Simulation summary

## HfV3O8 (Immm)
r2SCAN results
density of states within about 0.4 eV of the Fermi energy: 0.336 states/eV per atom
spin polarization ratio near the Fermi energy: 99.90 %
maximum local spin moment: 0.952 Bohr magnetons

## WTiO4 (P21/c)
PBEsol results
density of states within about 0.4 eV of the Fermi energy: 0.548 states/eV per atom

## ordered Ta0.5Nb0.5Ru (P4mm), +4.5% biaxial strain parallel to (110), zero out-of-plane strain
r2SCAN results
density of states within about 0.4 eV of the Fermi energy: 0.719 states/eV per atom
ΔE vs. the undeformed cell: 92.93 meV atom⁻¹
average in-plane normal stress (+ tensile, − compressive): 18.74 GPa

## NbSe8TaW2 (Pm)
PBE results
density of states within about 0.4 eV of the Fermi energy: 0.595 states/eV per atom

## CdCu2O3 (P3m1), (0001) biaxial strain, ε = -1.6%
PBEsol results
density of states within about 0.4 eV of the Fermi energy: 0.773 states/eV per atom
spin polarization ratio near the Fermi energy: -5.64 %
maximum local spin moment: 0.130 Bohr magnetons
ΔE vs. the undeformed cell: 3.634 meV atom⁻¹
average in-plane normal stress (+ tensile, − compressive): -2.638 GPa

## CoNi3Si4 (Pmc21), (001) biaxial strain, ε = +0.8%
r2SCAN results
density of states within about 0.4 eV of the Fermi energy: 0.286 states/eV per atom

## InCu3O2 (Cmme)
PBE results
density of states within about 0.4 eV of the Fermi energy: 0.221 states/eV per atom

## B2NSb (Amm2)
r2SCAN+D3(BJ) results
density of states within about 0.4 eV of the Fermi energy: 0.258 states/eV per atom

## C5Ti6 (C2/m)
r2SCAN results
density of states within about 0.4 eV of the Fermi energy: 0.281 states/eV per atom

## Ni8GeSi3 (Pm), -3.6% uniaxial strain along [001], other dimensions held
PBE results
density of states within about 0.4 eV of the Fermi energy: 0.408 states/eV per atom
ΔE vs. the undeformed cell: 15.76 meV atom⁻¹
uniaxial stress (+ tensile, − compressive): -13.04 GPa

## L10 MnPd (P4/mmm), +1.5% shear strain between [100] and [001]
SCAN results
density of states within about 0.4 eV of the Fermi energy: 0.338 states/eV per atom
maximum local spin moment: 4.123 Bohr magnetons
experiment: unstrained MnPd (CuAuI type, P4/mmm): ordered moment = 4.4 μB (for Mn, 298 K, neutron diffraction)

## O4TiV (P21/c), (001) biaxial strain, ε = -1.5%
r2SCAN results
density of states within about 0.4 eV of the Fermi energy: 0.211 states/eV per atom
spin polarization ratio near the Fermi energy: 99.82 %
maximum local spin moment: 0.996 Bohr magnetons
ΔE vs. the undeformed cell: 6.530 meV atom⁻¹
average in-plane normal stress (+ tensile, − compressive): -6.628 GPa

## Si4Ta5TiZr2 (Cmm2), -2% uniaxial deformation along [010]
LDA results
density of states within about 0.4 eV of the Fermi energy: 0.574 states/eV per atom
ΔE vs. the undeformed cell: 6.008 meV atom⁻¹
uniaxial stress (+ tensile, − compressive): -6.373 GPa

## MoReS2Se2 (P3m1)
LDA results
density of states within about 0.4 eV of the Fermi energy: 0.468 states/eV per atom
maximum local spin moment: 0.004 Bohr magnetons

## CoMnSb (I-4m2)
PBEsol results
remark: not the ground state
density of states within about 0.4 eV of the Fermi energy: 0.864 states/eV per atom
maximum local spin moment: 3.280 Bohr magnetons

## Pt3NiSi4 (Cmc21)
PW91 results
density of states within about 0.4 eV of the Fermi energy: 0.258 states/eV per atom

## CCrNTi (Cm), +2.4% biaxial strain parallel to (001), zero out-of-plane strain
LDA results
density of states within about 0.4 eV of the Fermi energy: 0.502 states/eV per atom
maximum local spin moment: 1.654 Bohr magnetons

## WGeSi (C2/m), +2.4% biaxial strain in the (010) plane, other dimensions held
r2SCAN results
density of states within about 0.4 eV of the Fermi energy: 0.186 states/eV per atom
ΔE vs. the undeformed cell: 24.95 meV atom⁻¹
average in-plane normal stress (+ tensile, − compressive): 11.16 GPa

## C3TaWZr (P-3m1), P-3m1-type order, 0% pairs of dissimilar atoms
LDA results
density of states within about 0.4 eV of the Fermi energy: 0.330 states/eV per atom

## GaGe2Si (P2)
MS2 results
remark: doubtful
density of states within about 0.4 eV of the Fermi energy: 0.323 states/eV per atom

## Co7Fe2MnPt2 (Pmm2)
r2SCAN results
density of states within about 0.4 eV of the Fermi energy: 0.764 states/eV per atom
spin polarization ratio near the Fermi energy: -58.39 %
maximum local spin moment: 3.744 Bohr magnetons

## Al4AsIn2N5 (P3m1)
PBE results
density of states within about 0.4 eV of the Fermi energy: 0.115 states/eV per atom

## δ-molybdenum mononitride (P63mc)
r2SCAN results
density of states within about 0.4 eV of the Fermi energy: 0.376 states/eV per atom

## Ga3Nd (Pm-3m), (001) biaxial strain, ε = -0.8%
r2SCAN+rVV10 results
density of states within about 0.4 eV of the Fermi energy: 0.677 states/eV per atom